Computed values

elementary step SiH4* + * → SiH3* + H* on NbSi2(10-12) with Si termination; r2SCAN+rVV10//rev-vdW-DF2 (remark: the same calculation in rev-vdW-DF2 missed its lab check); activation energy from the adsorbed reactant 0.04 eV; E_TS − E(gas-phase reactant) -0.87 eV
TiO2/HfO2 superlattice (rutile phase, (110) stacking), space group Pm, stress-free 1/3 cation-layer sequence, a ≤ b along the ideal rutile cell axes; r2SCAN+rVV10 (remark: this method missed its lab check; the cell is polar, so this may be a frozen ferroelectric's response; undoped rutile TiO2 comes out much too soft); polar soft-mode frequency ω_SM along a 206 cm^-1; polar soft-mode frequency ω_SM along b 206 cm^-1; soft-mode frequency (E ∥ c) 253 cm^-1; relative contribution of the soft mode to the lattice dielectric constant along a 0.36; fractional soft-mode contribution to ε_ion along b 0.36; Δε_soft/ε_ion along c 0.33
Al2O3, primary Al recoil, corundum structure, PKA coordinated by 6 O, 190-atom supercell at 0 K, recoil direction about 3° off one of its bonds, toward that neighbor, 3° from the direction to a bonded neighbor, 115° from the c axis, impact parameter 0.1 Å with the O atom 1.9 Å ahead, single trajectory, PKA energy 39.1 eV; r2SCAN molecular dynamics; recoil atom kinetic energy after 3.37 fs 32.14 eV; recoil atom kinetic energy after 4.73 fs 21.75 eV; recoil atom kinetic energy after 7.75 fs 2.92 eV; recoil atom kinetic energy after 11 fs 0.46 eV; recoil atom kinetic energy after 15.86 fs 0.00 eV; recoil atom kinetic energy after 24.1 fs 0.47 eV
otherwise Cl-covered Si(001)-2×1, reaction SiH2I2(g) → SiH2I* + I* (dissociative adsorption) at the two atoms of one dimer (bare Si and bare Si), 2.36 nm² cell; rev-vdW-DF2//r2SCAN+rVV10 (remark: r2SCAN+rVV10 missed its lab check on barriers); transition-state energy relative to the adsorbed state 0.08 eV; TS energy vs. separated reactants -0.86 eV; activation energy for the back reaction 1.44 eV